DFT results

[GGA-PBEsol] rhombohedral TaLaPb2O6 [No. 148] (remark: without LO-TO splitting): ω_max(Γ) = 753 1/cm
[r²SCAN] tetragonal BeHg2STe2 [No. 119] (remark: without LO-TO splitting): ω_max(Γ) = 445 1/cm
[HISS] NbIrCu4 [F-43m] (remark: without LO-TO splitting): ω_max(Γ) = 393 1/cm
[SevenNet-0+D3(BJ) (machine-learned potential)] As4SO7 [P-1] (remark: without LO-TO splitting): ω_max(Γ) = 900 1/cm
[MACE-MPA-0 (machine-learned potential)] orthorhombic TaSn2FeO8 [No. 71] (remark: not the ground state; without LO-TO splitting): ω_max(Γ) = 760 1/cm
[GGA-PBEsol] tetragonal NbAsO5 [No. 129] (remark: without LO-TO splitting): ω_max(Γ) = 983 1/cm
[PBEsol+U] hexagonal YI3 [No. 176] (remark: without LO-TO splitting): ω_max(Γ) = 176 1/cm
[GGA-PBEsol] orthorhombic LiYBaTe3 [No. 63] (remark: without LO-TO splitting): ω_max(Γ) = 349 1/cm